{"compound": "otherwise H-terminated Ge(001)-(2×1)", "system": "reaction SiH2Br2(g) → SiH2Br* + Br* (dissociative adsorption) at the two atoms of one dimer (bare Ge and bare Ge), 2.56 nm² surface cell", "method": "transition-state theory on HSE06-D3(BJ)//r²SCAN+rVV10 with a ωB97M-V cluster correction", "remark": "r2SCAN+rVV10 missed its lab check on barriers; a barrierless path may exist", "log10(rate/s⁻¹) per free site from the gas at 1 Torr, 300 °C": 2.4, "log10(rate/s⁻¹) per free site from the gas at 1 Torr, 400 °C": 2.2, "log10(rate/s⁻¹) per free site from the gas at 1 Torr, 500 °C": 2.0, "log10 of the surface reaction rate constant in s⁻¹, starting from the adsorbed state, at 300 °C": 9.3, "log10 of the surface reaction rate constant in s⁻¹, starting from the adsorbed state, at 400 °C": 9.6, "log10 of the surface reaction rate constant in s⁻¹, starting from the adsorbed state, at 500 °C": 9.9}
{"compound": "α-cristobalite SiO2(101) slab with 4.9 single Si–OH groups per square nanometer of surface", "system": "reaction O-SiH2(NMe2)* + H2O → O-SiH2(OH)* + HNMe2 (co-reactant's ligand exchange; following O-H* + SiH2(NMe2)2 → O-SiH2(NMe2)* + HNMe2; the grafted Si is bonded to one O of the surface), 1.63 nm² supercell", "method": "transition-state theory on HSE06-D3(BJ)//r²SCAN+rVV10", "remark": "r2SCAN+rVV10 missed its lab check on barriers", "log10(r/s⁻¹) per free site from the gas at 1 Torr and 100 °C": 0.0, "log10(r/s⁻¹) per free site from the gas at 1 Torr and 200 °C": 0.1, "log10(r/s⁻¹) per free site from the gas at 1 Torr and 300 °C": 0.2, "log10(r/s⁻¹) per free site from the gas at 1 Torr and 400 °C": 0.3, "base-10 logarithm of the forward reaction rate constant (s⁻¹) from the adsorbed complex at 100 °C": 2.4, "base-10 logarithm of the forward reaction rate constant (s⁻¹) from the adsorbed complex at 200 °C": 4.3}
{"compound": "dimerized silicon (100)-(2×1) with one Si–H bond per dimer atom", "system": "reaction Si-H* + AlMeCl2 → Si-AlCl2* + CH4 (ligand exchange on a hydrogen-ended surface), 1.18 nm² supercell", "method": "transition-state theory on HSE06-D3(BJ)//r²SCAN+rVV10", "remark": "not checked against measurements", "log10(r/s⁻¹) per free site from the gas at 1 Torr and 100 °C": -6.8, "log10(r/s⁻¹) per free site from the gas at 1 Torr and 200 °C": -5.1, "log10(r/s⁻¹) per free site from the gas at 1 Torr and 300 °C": -4.0, "log10(r/s⁻¹) per free site from the gas at 1 Torr and 400 °C": -3.2, "base-10 logarithm of the forward reaction rate constant (s⁻¹) from the adsorbed complex at 100 °C": -5.4, "base-10 logarithm of the forward reaction rate constant (s⁻¹) from the adsorbed complex at 200 °C": -1.6}